First-principles data

Formula & Space group & System & Theory & Remark & Result \\
\hline
orthorhombic LuPtY$_2$ & Pna2$_1$, No. 33 & - & r2SCAN & - & theoretical density 8.39 g/cm3; decomposition energy (negative if stable) 24 meV/atom; cohesive energy (E$_{coh}$) 5.32 eV atom⁻¹; DOS(E$_F$) 1.00 per eV per atom \\
Sb-doped Cu (dilute limit, +0.9 GPa, 230 °C) & - & - & LDA & positive pressure is hydrostatic tension & E$_{bind}$(sol–vac) 0.590 eV; impurity relaxation volume 11.0 Å^3; E$_a$ for solute diffusion 1.62 eV; log10 of the impurity diffusion coefficient in cm² s⁻¹ -18.26 \\
triclinic Ca$_2$ClF$_{13}$P$_2$ & P-1, No. 2 & - & PBEsol & - & relaxed Ce³⁺ 5d level energy 4.31 eV \\
trigonal CTa$_2$Te$_2$ & P-3m1, No. 164 & - & r2SCAN & - & magnetic moment 0.00 μB/atom \\
monoclinic AlI$_3$TeTl$_2$ & P2$_1$/c, No. 14 & - & HSE06 & - & calculated minimum vertical gap between the valence and conduction bands 2.55 eV \\
hexagonal Ba$_3$MgS$_3$Se$_2$ & P6$_3$/mcm, No. 193 & (21-30) face & r2SCAN+rVV10 & - & surface energy 0.57 J/m2 \\
tetragonal As$_4$Cu$_3$Mg$_4$ & P-42m, No. 111 & (001) face & the study of adsorption in HSE06+D4 (starting from r2SCAN's structures) & - & hydrogen adsorption energy E$_{ads}$ at the HSE06-D4 level -0.02 eV \\
rhombohedral Al$_5$Co$_3$Fe$_2$ & R-3m, No. 166 & - & r2SCAN & - & ΔE$_f$ -0.38 eV atom⁻¹ \\
Sc4Ru7Ge6 & Im-3m & - & r2SCAN & - & mean atomic volume 15.7 Å^3/atom \\
monoclinic Br$_3$GeRb & Pc, No. 7 & - & r2SCAN+rVV10 & - & ΔE$_f$ -1.18 eV atom⁻¹ \\
hexagonal HLaSe & P6$_3$/mmc, No. 194 & (10-11) face & r2SCAN+rVV10 & - & surface energy 1.05 J/m2 \\
AuTiS2 & P-6m2 & - & PBE & - & magnetic moment 0.00 μB/atom \\
Si: silicon with 2 B and 1 Pt added, and 1 Si removed, in charge state −2, structure b0d39d & - & - & PBEsol & - & energy relative to the initial configuration 0.01 eV \\
GeNF & R-3m & - & r2SCAN+rVV10 & - & mean atomic volume 12.9 Å^3/atom \\
cubic La$_7$Ni$_9$ & Pm-3m, No. 221 & (110) face, NSP calculation & r2SCAN & - & surface energy 0.69 J/m2 \\
orthorhombic In$_2$La & Imma, No. 74 & - & r2SCAN+rVV10 & - & highest magnetic moment on any atom 0.16 μ_B; saturation magnetization 0.05 T; absolute spin polarisation at the Fermi level 2 %; E(lowest non-FM order) − E(FM) 16 meV per magnetic atom \\